Simulation summary

Formula; Space group; Case; Functional; Remark; γ_surf [J m-2]; measured
NbSiC2 (11-20) surface; P63mc, No. 186; 6.4 Å thick film; PBE; doubtful: it includes the strain energy of another functional's geometry; 1.45; -
Co2Pd (110) surface; I4/mmm, No. 139; 9.2 Å thick film; MEAM (force field); -; 2.15; -
hexagonal zinc telluride (11-20) surface; P63mc, No. 186; 8.6 Å thick film; BLYP; doubtful: it includes the strain energy of another functional's geometry; 0.11; ZnTe (F-43m): surface energy = 0.56 J/m² ((110) face, fracture energy, fracture experiments)
Au2InSb (100) surface; P21/m, No. 11; 11.2 Å thick film; r²SCAN+SOC; doubtful: it includes the strain energy of another functional's geometry; 0.49; -
LiCdPtSn (110) surface; F-43m, No. 216; 4.6 Å thick film; WC; doubtful: it includes the strain energy of another functional's geometry; 0.81; -
In2GaAlP4 (010) surface; Cm, No. 8; 10.0 Å thick film; PBE; doubtful: it includes the strain energy of another functional's geometry; 0.59; -
Sr2H3I; P-3m1; (11-20) surface, 8.5 Å film; LDA; doubtful: it includes the strain energy of another functional's geometry; 0.55; -
rock-salt barium sulfide (110) surface; Fm-3m, No. 225; 11.4 Å thick film; BLYP+D3(BJ); doubtful: it includes the strain energy of another functional's geometry; 1.06; -
ordered Sn0.5Ge0.5Te (010) surface; Cm, No. 8; 4.3 Å thick film; PBEsol; -; 0.27; -
ordered Hg0.5Zn0.5S (11-20) surface; P3m1, No. 156; 3.9 Å thick film; PBE; doubtful: it includes the strain energy of another functional's geometry; 0.14; -
CoNiGe2Si2; R-3m; (11-20) surface, 5.8 Å film; PBEsol; -; 1.48; -
niobium gallium carbide (Nb2GaC); P63/mmc, No. 194; (10-10) slab, 13.4 Å thick film; LDA; -; 3.16; -